Task: estimate the LDA result for WSiGe [P3212] (on the lattice of TaSiGe).
Answer: theoretical band gap 0.00 eV

Task: estimate the r2SCAN result for HfTiP [P-62m].
Answer: theoretical band gap 0.00 eV